{"formula": "K3O3Sm", "sg": "Imma", "xc": "r2SCAN meta-GGA", "electronic permittivity by r2SCAN": 3.03}